Simulation summary

unimolecular rate theory on ωB97M(2)//PBE0-D3(BJ) predicts that gaseous Cu(P(CH3)3)Cp (p = 10 Pa, p(N₂) = 100 Pa) (remark: the same calculation in ωB97M-V missed its lab check on main-group rates) has a log10 of an upper bound on the total one-step unimolecular decomposition rate in s⁻¹ (100 °C) of -16.6, a log10 of an upper bound on the total one-step unimolecular decomposition rate in s⁻¹ (200 °C) of -9.4, a log10 of an upper bound on the total one-step unimolecular decomposition rate in s⁻¹ (300 °C) of -4.7, a log10 of an upper bound on the total one-step unimolecular decomposition rate in s⁻¹ (400 °C) of -1.3 and a temperature at which an upper bound on the total one-step unimolecular decomposition rate reaches 0.01 s⁻¹ of 375 °C.
unimolecular rate theory on ωB97M(2)//PBE0-D3(BJ) predicts that gaseous Al(CH3)Cl2 (p = 10 Pa, p(N₂) = 100 Pa) (remark: the same calculation in ωB97M-V missed its lab check on main-group rates) has a log10 of an upper bound on the total one-step unimolecular decomposition rate in s⁻¹ (100 °C) of -31.9 and a log10 of an upper bound on the total one-step unimolecular decomposition rate in s⁻¹ (200 °C) of -21.5.
unimolecular rate theory on ωB97M(2)//PBE0-D3(BJ) predicts that gaseous cyclo[C(CO)CHCHCHCH] (10 Pa in 100 Pa of N2) (remark: the same calculation in ωB97M-V missed its lab check on main-group rates; faster routes may be missing; the fastest channel needs a change of spin, so may be far slower) has a log10 of an upper bound on the total one-step unimolecular decomposition rate in s⁻¹ (100 °C) of -23.7, a log10 of an upper bound on the total one-step unimolecular decomposition rate in s⁻¹ (200 °C) of -14.8, a log10 of an upper bound on the total one-step unimolecular decomposition rate in s⁻¹ (300 °C) of -9.0, a log10 of an upper bound on the total one-step unimolecular decomposition rate in s⁻¹ (400 °C) of -4.9 and a temperature at which an upper bound on the total one-step unimolecular decomposition rate reaches 0.01 s⁻¹ of 500 °C.